DFT results

Measurements on AlAs (F-43m) find a formation enthalpy of -27.8 kcal/mol (298 K). Calculations on zinc-blende AlAs (F-43m) with r2SCAN yield an enthalpy of formation of -0.63 eV atom⁻¹.

With r²SCAN+rVV10, we obtain for PbSe4Sr3 (I4/mmm) a K_0 of 48 GPa.